When CsRb<sub>5</sub>Au<sub>2</sub>Br<sub>4</sub> in #12 is calculated with DFT-PBEsol, the shear modulus (Hill average) is 6.05 GPa, the Young's modulus (Hill average) is 15.63 GPa, the highest zone-centre vibration of the computed cell is 88.50 cm⁻¹, the energy of mixing from Rb3AuBr2 and Cs3AuBr2 in the Immm structure is 1.584 meV/atom, the Poisson's ratio (Hill average) is 0.291 and the longitudinal speed of sound in a polycrystal is 2.194 km/s.
When Be<sub>3</sub>Cd<sub>2</sub>Zn<sub>2</sub>S<sub>7</sub> in #160 is calculated with PET-OMAD-S (machine-learned potential), the shear modulus (Hill average) is 31.50 GPa, the Young's modulus (Hill average) is 82.81 GPa, the elastic constant C11 is 114.4 GPa, the elastic constant C12 is 48.16 GPa, the elastic constant C13 is 46.79 GPa and the elastic constant C33 is 165.4 GPa.
When CdHgTe<sub>2</sub> in #122 is calculated with PET-OMAD-S (machine-learned potential), the shear modulus (Hill average) is 11.15 GPa, the Young's modulus (Hill average) is 30.54 GPa, the elastic constant C11 is 46.84 GPa, the elastic constant C12 is 35.16 GPa, the elastic constant C13 is 35.27 GPa and the elastic constant C33 is 47.18 GPa.
We ran DFT (LDA) on Y<sub>2</sub>SnS<sub>4</sub> in #12 and found that its shear modulus (Hill average) is 25.51 GPa, its Young's modulus (Hill average) is 66.19 GPa, its Poisson's ratio (Hill average) is 0.297, its longitudinal speed of sound in a polycrystal is 4.670 km/s and its transverse speed of sound in a polycrystal is 2.509 km/s.